First-principles data

* orthorhombic copper zinc silicon selenide (Cu2ZnSiSe4) (Pmn21), +2% biaxial strain in the (010) plane, other dimensions held: SCAN+rVV10 calculated smallest valence-to-conduction band gap at the same k-point 0.648 eV [experiment: unstrained Cu2ZnSiSe4 (wurtz-stannite, Pmn21): smallest direct gap = 2.35 eV (300 K)]
* HgPbZn8Se6Te4 (C2): r²SCANh calculated smallest valence-to-conduction band gap at the same k-point 1.696 eV
* Y2NbVO8 (I-4m2), +1% biaxial strain in the (110) plane: DD-RSH-CAM calculated smallest valence-to-conduction band gap at the same k-point 6.561 eV
* rhombohedral CaTlInPbBr6 (R3): DFT (PBEsol) calculated smallest valence-to-conduction band gap at the same k-point 2.873 eV
* rhombohedral C6F15P (R-3), at 6 GPa: optB86b-vdW calculated smallest valence-to-conduction band gap at the same k-point 4.693 eV
* rhombohedral Sr2CuO2I (R-3m), -1.6% biaxial strain in the (0001) plane: sX-LDA calculated smallest valence-to-conduction band gap at the same k-point 3.574 eV
* Cd4HgZnTe6 (P3m1), +3% uniaxial strain along [0001], other dimensions held: B3LYP calculated smallest valence-to-conduction band gap at the same k-point 1.227 eV
* Si2H8N2 (P21/c), at 2 GPa: r2SCAN meta-GGA calculated smallest valence-to-conduction band gap at the same k-point 3.143 eV